DFT results

Q: What does rev-vdW-DF2//r2SCAN+rVV10 give for the reaction O-H* + SiMe2(nOct)(NMe2) → O-SiMe2(nOct)* + HNMe2 (SiMe2(nOct)(NMe2) = (dimethylamino)dimethyl(octyl)silane) on OH-terminated amorphous HfO₂ (6.7 OH nm⁻²) (2.39 nm² cell) (remark: r2SCAN+rVV10 missed its lab check on barriers; a lower path may exist; includes a rearrangement of the surface; one patch of a glass that a learned potential made)?
A: The activation barrier from the adsorbed state is 1.40 eV.